Computed values

hybrid DFT (HSE06) predicts that triclinic Pb(AsF6)F [No. 2] has a theoretical energy gap of 6.14 eV.